DFT results

Ba_Hf-Nb_Hf in monoclinic HfO2 (P21/c, #14) (charge -2, spin 1/2, about C1 symmetry, nucleus: Ba with 7 O at 2.37 to 2.59 Å, part of the defect, 3.34 Å from the atom with the most spin) was studied in DD-PBE0 on HSE06 geometries (remark: the isotropic part lacks core polarization), where its isotropic ¹³⁷Ba hyperfine coupling a equals -2.47 MHz and its anisotropic ¹³⁷Ba hyperfine parameter b (A∥ = a + 2b) equals 0.40 MHz.